First-principles data

With transition-state theory on HSE06-D3(BJ)//r2SCAN+rVV10, we obtain for the reaction O-H* + HfCp(OMe)3 → O-Hf(C5H5)(OMe)2* + MeOH (HfCp(OMe)3 = (cyclopentadienyl)trimethoxohafnium) at a full inhibitor layer of butanethiol (bound by BuSH + OH* → C4H9S* + H2O; 3.3 per nm²), less one molecule per cell, on non-crystalline HfO₂ with 6.7 surface OH groups per square nanometer (1.19 nm² slab cell, gas phase at 10 Pa) (remark: not checked against measurements; one patch of a glass that a learned potential made; with estimated vibrations) a log10 of the net rate per site in s⁻¹ at 150 °C, for this reaction in the absence of competing ones of 4.1, a log10 of the net rate per site in s⁻¹ at 250 °C, for this reaction in the absence of competing ones of 3.6 and a log10 of the net rate per site in s⁻¹ at 350 °C, for this reaction in the absence of competing ones of 2.3.